First-principles data

According to B3LYP-D4/C-PCM, the second intermediate in the aqueous cleavage of the Si-O bond of SiF3-OZr(OH)3 (a cluster model of a silicate of Zr) by HF with H3O⁺ (3 further explicit waters, etchant at 1 mol/L, its parts already together, associative path; at this point: adduct) has a Si-O distance (bond to the leaving group) of 1.687 Å.

At the B3LYP-D4/C-PCM level, the first intermediate in the aqueous cleavage of the Si-O bond of Si(CF3)(OH)2-OSiH3 (a cluster model of a low-k film or a silane's monolayer) by H3PO4 (3 further explicit waters, etchant at 1 mol/L, associative path; at this point: adduct) shows a Si-O distance (bond to the leaving group) of 1.660 Å.

According to B3LYP-D4/C-PCM, the second transition state of Si-O bond breaking during aqueous etching of SiO$_{2}$ with H$_{3}$PO$_{4}$ (modeled by the Si(OH)F$_{2}$-OSiH$_{3}$ cluster) (2 further explicit waters, etchant at 1 mol/L, associative path; at this point: H transfer) has a Si-O distance (bond to the leaving group) of 1.821 Å and a magnitude of the imaginary frequency of 570 cm-1.

According to B3LYP-D4/C-PCM, the second intermediate along the reaction coordinate for Si–O cleavage by HF$_{2}$⁻ in water (SiO$_{2}$ modeled as a SiF$_{3}$-OSiH$_{3}$ cluster) (1 further explicit water, etchant at 1 mol/L, associative path; at this point: adduct) has a Si-O distance (bond to the leaving group) of 1.736 Å.